Simulation summary

Pd_i in wurtzite aluminum nitride was studied in DFT (r2SCAN), where its distance from the Pd atom to its nearest neighbour, N (charge +4) equals 2.07 Å, its distance from the Pd atom to its nearest neighbour, N (charge +3) equals 2.15 Å, its distance from the Pd atom to its nearest neighbour, N (charge +2) equals 2.10 Å, its distance from the Pd atom to its nearest neighbour, N (charge +1) equals 2.10 Å, its distance from the Pd atom to its nearest neighbour, N (charge 0) equals 2.04 Å and its distance from the Pd atom to its nearest neighbour, N (charge -2) equals 2.03 Å.